{"formula": "the Ti adatom on Al-terminated D022 Al3Ti(001)", "case": "ideal cut, lowest-energy termination", "xc": "r2SCAN + transition-state theory with r2SCAN vibrations", "remark": "this method missed its lab check on pure metals' adatoms; its lowest form is Ti on Al's site plus Al adatom; uses lower magnetic states in which it wasn't relaxed", "base-10 logarithm of the defect diffusion coefficient (cm²/s) at 300 °C": -16.4, "common logarithm of the surface mass-transport product δD (cm³/s) in stoichiometric material at 100 °C": -54.0, "common logarithm of the surface mass-transport product δD (cm³/s) in stoichiometric material at 300 °C": -38.2, "common logarithm of the surface mass-transport product δD (cm³/s) in stoichiometric material at 400 °C": -33.8}
{"formula": "hydroxylated monoclinic HfO2(-111), with 2.3 terminal OH and 2.3 bridging OH per nm²", "case": "surface O atom (bonded to 3 Hf, and to Hf of the adsorbate; 1.0 Å below the adsorbate-free surface's top heavy atom) beside the adsorbed product of the step (O)2Hf(C5H5)(NMe2)* + H2O → (O)2Hf(C5H5)(OH)* + HNMe2 (earlier: HfCp(NMe2)3 binds at O-H and loses NMe2 as HNMe2, then the grafted group loses NMe2 as HNMe2 to another O-H), coverage 0.76 per nm²", "xc": "HSE06 ΔSCF on r2SCAN+rVV10 geometries", "remark": "its lab check passed, but had no case like this; the product may have lower forms", "O 1s BE (vs. E_vac of the adsorbate-free surface, one-point calibration to experiment) [eV]": 535.40, "O 1s binding energy shift relative to the substrate peak [eV]": 0.21}
{"formula": "TiN(001)/m-HfO₂(010)/TiN(001) (+7.5 O/nm²)", "case": "N atom (bonded to 6 Ti at 2.07 to 2.25 Å; 4.4 Å into the electrode from the electrode's outer plane) in a stack", "xc": "r²SCAN", "remark": "one small model of the interface", "topological (Bader) charge of N in the ground state [e]": -1.81}
{"formula": "ZnTe", "sg": "F-43m", "case": "extrinsic stacking fault on (111)", "xc": "r²SCAN", "remark": "not checked against measurements", "planar fault energy [mJ/m²]": 22.1, "unrelaxed fault energy [mJ/m²]": 22.8}
{"formula": "gaseous BMe2(OH)", "case": "name: hydroxydimethylborane", "xc": "ωB97X-D3(BJ)", "B–C distance (center to ligand) [Å]": 1.576, "B–O interatomic distance [Å]": 1.370, "θ(C–B–C) [deg]": 122, "smallest C–B–O bond angle [deg]": 117, "largest ∠C–B–O [deg]": 121}
{"formula": "the aqueous equilibrium [TaF(OH)4(H2O)] ⇌ [TaF(OH)5]⁻ + H⁺", "xc": "PBE0-D3(BJ)/SMD//B3LYP-D4 with no outer waters and a literature proton hydration energy", "remark": "the same calculation in ωB97M-V/SMD missed its lab check; the method's mean absolute error on like measurements is 4.1 log units", "dissociation constant (pKa, 25 °C)": 6.4}
{"formula": "isolated slab with 5 metal-atom layers built from bulk P21/c Hf₀.₅Zr₀.₅O₂ in the (-111) orientation", "case": "alternating Hf/Zr layers, coverage of 1 NH₃ per 44 Å² surface cell on each side", "xc": "r2SCAN+rVV10", "remark": "not checked against measurements", "layer-averaged bond length for cation layer 1 (layer 1 outermost, both faces averaged) [Å]": 2.132, "layer-averaged bond length for cation layer 2 (layer 1 outermost, both faces averaged) [Å]": 2.135, "layer-averaged bond length for cation layer 3 (layer 1 outermost, both faces averaged) [Å]": 2.135}
{"formula": "Re2Al", "sg": "I4/mmm", "case": "interstitial Re", "xc": "RPBE + transition-state theory with r2SCAN vibrations", "remark": "the same calculation in r2SCAN missed its lab check on diffusion in compounds; a lower path may exist", "log10(D_defect,c / cm² s⁻¹) at 300 °C": -7.8}
{"formula": "monoclinic β-Ga₂O₃ (C2/m) with 4.17% of the Ga atoms replaced by Hf (1.6×10²¹ cm⁻³)", "case": "periodic supercell, dopant charge state q = 0, site next to 6 O, undoped r2SCAN cell parameters, site point group m, SOC not included", "xc": "LAK on r2SCAN geometries", "remark": "not checked against measurements", "calculated host bandgap before doping [eV]": 3.243}
{"formula": "a-InGaZnO₄ (cooled at 3 K/ps) with interstitial O", "case": "peroxide-type site, coordination in charge state 0: O_a (Ga 2.02 Å, In 2.22 Å), O_b (In 2.16 Å, In 2.24 Å), Fermi level: CBM, reference: ½O₂", "xc": "HISS", "remark": "a learned potential made the glass; not checked against measurements, and a related check on crystals missed; one site in one model", "defect formation energy, q = 0 [eV]": 1.26, "defect formation energy, q = -2 [eV]": -1.49}
{"formula": "polar o-HfO₂ co-doped on the cation sublattice with Sc (6.25%) and Ta (6.25%)", "case": "zero external stress, single Hf₂₈Sc₂Ta₂O₆₄ SQS cell, concerted ferroelectric switching via tetragonal geometry", "xc": "r²SCAN", "remark": "not checked against measurements", "polarization reversal barrier [meV per formula unit]": 83.7, "E_reversed − E_initial (dopants fixed in place) [meV per formula unit]": -1.0, "c-axis spontaneous polarization, half the polarization change on switching [μC/cm²]": 52.4}
{"formula": "amorphous Si₃N₄ with surface densities of 4.3 NH₂ and 4.3 NH per nm²", "case": "HfCl4 adsorbed on a full inhibitor layer of 1,2-ethanedithiol (bound by ethanedithiol + NH2* → C2H5S2* + NH3; 3.4 per nm²), less one molecule per cell,, 1.16 nm² of surface per supercell", "xc": "HSE06-D3(BJ)//r2SCAN+rVV10", "remark": "not checked against measurements; one patch of a glass that a learned potential made; the reference layer relaxed to a lower form; the slab has a lower form", "molecular ΔE_ads (negative for binding) [eV]": -1.55}
{"formula": "L12 Al₃Zr", "sg": "Pm-3m", "case": "J ⟂ [100] within the (001) surface plane, single crystal, Fuchs-Sondheimer-type diffuse surfaces with p = 0", "xc": "r2SCAN + a Boltzmann size-effect model", "remark": "not checked against measurements; its bulk resistivity comes from a calculation that missed its lab check", "square-wire resistivity at 295 K and 5 nm linewidth [μΩ·cm]": 29.1, "square-wire resistivity at 295 K and 10 nm linewidth [μΩ·cm]": 19.4, "square-wire resistivity at 295 K and 20 nm linewidth [μΩ·cm]": 14.4}
{"formula": "amorphous In-Zn oxide (In:Zn = 1:3)", "case": "O atom (of a hydroxyl; neighbours Zn at 2.02 Å (which has 4 O), In at 2.23 Å (6 O), In at 2.50 Å (6 O); H at 0.993 Å; 0.99 Å from the defect) at interstitial H (charge +1; as a hydroxyl; nearest metals Zn at 2.1 Å, Zn at 2.4 Å, In at 2.6 Å, In at 2.7 Å and Zn at 2.7 Å)", "xc": "LAK ΔSCF on r2SCAN geometries", "remark": "a learned potential made the glass; includes a lasting rearrangement of the glass; without the cell's charged background, about 0.2 eV higher per unit of positive charge", "EB(O 1s) − ⟨EB(O 1s, defect-free film)⟩ [eV]": 1.17}
{"formula": "α-cristobalite SiO2(101) with 4.9 single silanols per nm²", "case": "Ga atom (bonded to 3 F, and to O of the surface) of intact adsorbed GaF3, coverage 0.61 per nm²", "xc": "r2SCAN ΔSCF on r2SCAN+rVV10 geometries", "remark": "not checked against measurements", "XPS chemical shift of Ga 2p3/2 vs. Ga bonded to 3 F in GaF₃(g) [eV]": -2.24, "Ga 2p3/2 initial-state shift vs. Ga bound to 3 F in GaF₃(g) [eV]": -1.23, "final-state contribution to the Ga 2p3/2 core-level shift relative to Ga bonded to 3 F in gas-phase GaF₃ [eV]": -1.01}
{"formula": "gaseous C6H5NHSiH2CH2SiH2CH3", "xc": "ωB97X-D3(BJ)", "magnitude of the dipole moment [D]": 0.35}
{"formula": "the reaction SiH3Cl* → SiH3* + Cl* on Co/Si-terminated CoSi2(110)", "xc": "r2SCAN+rVV10//rev-vdW-DF2", "remark": "the same calculation in rev-vdW-DF2 missed its lab check; it probably has a faster way to split", "activation energy from the adsorbed reactant [eV]": 0.43, "energy of the activated complex relative to the reactant in the gas phase [eV]": -0.08}
{"formula": "amorphous mixed oxide of indium, gallium and zinc in the atomic proportions 1:3:2", "case": "O atom (bonded to 2 Ga and 1 Zn at 1.85 to 1.98 Å) (the higher in coupling of 2 such), sample 1, generated by quenching, no defect introduced", "xc": "HSE06 on r2SCAN geometries", "remark": "such values missed their lab check; a learned potential made the glass", "¹⁷O quadrupolar coupling constant C_Q [MHz]": 5.13}
{"formula": "a-SiOC (9 at.% C, H-free, Si₄₂C₁₀O₆₄ supercell)", "case": "one Ne atom", "xc": "PBE0-D3(BJ) on r2SCAN+rVV10 geometries", "remark": "not checked against measurements; the glass is a bond-switching model; in some cells the top is approximate, as no saddle converged", "median permeation activation energy EP (5 cells, maximum along the most favorable pathway through the glass, measured from the free gas) [eV]": 0.25, "overall diffusion barrier along the optimal minimum-energy path (MEP) through the glass, referenced to the lowest-energy site (5-cell median) [eV]": 0.34}
{"formula": "zinc blende GaAs", "sg": "F-43m", "case": "arsenic-site hydrogen, defect charge -2, off-center H resembling an interstitial next to a vacancy, scattering by free carriers excluded, 1e20 defects per cm³", "xc": "HSE06 (partly with r2SCAN force constants) + T-matrix and Boltzmann transport", "remark": "the same calculation in r2SCAN missed its lab check on dopants that give free carriers; the defect's scattering is probably a little low; from a small supercell, whose images affect the defect strongly; rough, as an atom is too loosely held to be harmonic", "defect contribution to the mean phonon scattering rate at 0.5 THz [ns⁻¹]": 69, "defect contribution to the mean phonon scattering rate at 1 THz [ns⁻¹]": 29, "defect contribution to the mean phonon scattering rate at 1.5 THz [ns⁻¹]": 76, "defect contribution to the mean phonon scattering rate at 2 THz [ns⁻¹]": 100, "defect contribution to the mean phonon scattering rate at 3 THz [ns⁻¹]": 110, "defect contribution to the mean phonon scattering rate at 4 THz [ns⁻¹]": 130}
{"formula": "antipolar orthorhombic (Pbca) ZrO2 with Sn on 18.8% of the cation sites", "case": "stress-free, one quasi-random Zr26Sn6O64 cell", "xc": "r2SCAN+rVV10", "remark": "not checked against measurements", "min(apc, bpc, cpc) [Å]": 5.026, "second-longest pseudocubic lattice parameter [Å]": 5.078, "long-axis lattice parameter of the pseudocubic cell [Å]": 5.245}
{"formula": "Co(CH₂CHCH₂)(CO)₃ adsorbed on the Co(0001) surface", "xc": "rev-vdW-DF2", "remark": "this method missed its lab check", "Ead (negative = bound) [eV]": -2.53, "ΔEf [Co(s), CH₄(g), H₂O(g), H₂(g) reference] [eV]": 6.52}
{"formula": "zinc blende Si₀.₅Ge₀.₅", "case": "interstitial copper, an ordered alloy, charge 0, spin 1/2, about Td symmetry, nucleus: Ge with 4 Si at 2.40 to 2.43 Å and 1 Cu at 2.80 Å, 2.8 Å from the atom with the most spin, mean of 6 alike", "xc": "HSE", "remark": "probably depends on the cell's size", "atomic spin population (Voronoi partitioning) [electrons]": 0.009, "local s-channel spin population (PAW-sphere projection) [electrons]": 0.003, "p-projected spin magnetization within the atom's PAW sphere [electrons]": -0.002, "integrated d spin density inside the atomic PAW sphere [electrons]": 0.003}
{"formula": "gaseous SiMe3(dmp)", "case": "name: (3-dimethylaminopropyl)trimethylsilane", "xc": "ωB97X-D3(BJ)", "charge on the Si atom from Hirshfeld population analysis (HPA) [e]": 0.38, "Hirshfeld partial charge on each Me ligand [e]": -0.10, "Hirshfeld charge on the 3-dimethylaminopropyl ligand [e]": -0.08}